Calculated properties

SrSc2TiS6 [P212121]
functional: r2SCAN
net spin moment: 0.00 Bohr magnetons per atom

Cu3NiO6 [P21/c]
functional: r2SCAN+U
net spin moment: 0.00 Bohr magnetons per atom

Nb2Fe3Zn [P63/mmc]
functional: r2SCAN+rVV10
net spin moment: 0.00 Bohr magnetons per atom

full-Heusler Ru2TiSn
functional: r2SCAN
net spin moment: 0.00 Bohr magnetons per atom